First-principles data

r2SCAN+U predicts that BaNi4O8 (space group R-3m, No. 166) has a rigidity modulus of 46 GPa and a Young's modulus of 118 GPa.
GGA-PBEsol gives chalcopyrite CuBS2 a rigidity modulus of 68 GPa and a Young's modulus of 174 GPa.
r²SCAN predicts that ordered Cd0.75Zn0.25Se (space group P-43m, No. 215) has a rigidity modulus of 18 GPa and a Young's modulus of 48 GPa.
r²SCAN predicts that TmAlSi (space group Cmcm, No. 63) has a rigidity modulus of 72 GPa and a Young's modulus of 175 GPa.
r²SCAN gives SrGe2O5 (space group Cmce, No. 64) a rigidity modulus of 67 GPa and a Young's modulus of 169 GPa.
r2SCAN+rVV10 predicts that AgCuZnSnTe4 (space group I-4, No. 82) has a rigidity modulus of 19 GPa and a Young's modulus of 51 GPa.
r²SCAN predicts that ordered CdSe0.8S0.2 (space group I-4m2, No. 119) has a rigidity modulus of 16 GPa and a Young's modulus of 43 GPa.
r²SCAN predicts that Ca2YBiO6 (space group P21/c) has a rigidity modulus of 70 GPa and a Young's modulus of 179 GPa.